compound; case; theory; remark; domain wall formation energy (< 0 when stripe domains are lower in energy) [meV/Å]; peak polar displacement between the walls normalised to that of the uniformly polarised layer
uncharged 180° domain wall in an SnS-type monolayer of Sn2SeTe (Sn and Se above, Sn and Te below); started on a row with a lower metal, two walls per 6 cells; r²SCAN+rVV10; "not checked against measurements; the wall may be at a saddle, and functionals differ widely"; 38.67; 0.91